DFT results

[PET-OMat-S (machine-learned potential)] Ta2MoCo5 (space group Pmmm, no. 47): volume = 12.8 Å^3/atom
[GGA-PBEsol] La2YNi (space group P4mm): E_form = -0.11 eV/atom